DFT results

When orthorhombic CeBaO3 [#62] is calculated with HSE06, with a core hole, the maximum O 1s XPS binding-energy difference ΔBE between sites (HSE06) is 0.05 eV. When Al2Sr3O6 [#139] is calculated with HSE06, with a core hole, the maximum O 1s XPS binding-energy difference ΔBE between sites (HSE06) is 0.16 eV.